DFT results

HSE predicts that AgScTe₂ [No. 160] has an electronic permittivity of 9.25, a refractive index of 3.04, a birefringence of 0.148, a reflectance below the gap of 0.255 and an electronic polarisability of 20.1 Å³ per formula unit.

HSE06 + spin-orbit coupling gives holes in CdSbP [No. 5] a Seebeck coefficient at 300 K (doping 1e+18 per cm³) of 437 μV/K, a Seebeck coefficient at 300 K (doping 1e+19 per cm³) of 248 μV/K, a Seebeck coefficient at 300 K (doping 1e+20 per cm³) of 101 μV/K and a Seebeck coefficient at 300 K (doping 1e+21 per cm³) of 30 μV/K.

r²SCAN predicts that ternary skutterudite Ge₃Ir₂S₃ (remark: without LO-TO splitting) has a top optical phonon of 384 cm-1.

r2SCAN+rVV10 predicts that Hg2Ge2As3P [C2] (at 300 K) has a cubic forces at classical thermal displacements percent of harmonic of 19, a four phonon percent of heat carrying phonons scattering of 28 and a tunnelling percent of conductivity of 5.

r2SCAN+rVV10 gives Sr₄Te₃Se [No. 13] a mean on site force constant (Sr) of 66 N/m, a mean on site force constant (Te) of 72 N/m and a mean on site force constant (Se) of 59 N/m.

HSE06 + spin-orbit coupling predicts that electrons in MoTe2 [P-6m2] has a Seebeck coefficient at 600 K (doping 1e+18 per cm³) of -702 μV/K, a Seebeck coefficient at 600 K (doping 1e+19 per cm³) of -504 μV/K, a Seebeck coefficient at 600 K (doping 1e+20 per cm³) of -308 μV/K and a Seebeck coefficient at 600 K (doping 1e+21 per cm³) of -132 μV/K.

r2SCAN + spin-orbit coupling gives electrons in the conduction band of Zn₂Sn₂As₃N [No. 5] (remark: The undoped crystal's own electrons and holes change the coefficient by 10 μV/K or more up to 10¹⁸ per cm³ at 300 K, up to 10¹⁹ at 600 K and up to 10¹⁹ at 900 K, and the second set's often at heavier doping and lower temperature too. Those values hang on the gap, and on giving electrons and holes the same relaxation time. r2SCAN usually makes a gap too narrow. HSE06 gives these bands a gap of 0.27 eV) a Seebeck coefficient at 600 K (doping 1e+18 per cm³) of -53 μV/K and a Seebeck coefficient at 600 K (doping 1e+19 per cm³) of -82 μV/K.

HSE06 + spin-orbit coupling predicts that electrons in the conduction band of Ba₂Zr₇O₁₆ [No. 148] has a highest power factor over relaxation time (300 K) of 10 ×10¹⁰ W/(m K² s), a highest power factor over relaxation time (600 K) of 13 ×10¹⁰ W/(m K² s) and a highest power factor over relaxation time (900 K) of 15 ×10¹⁰ W/(m K² s).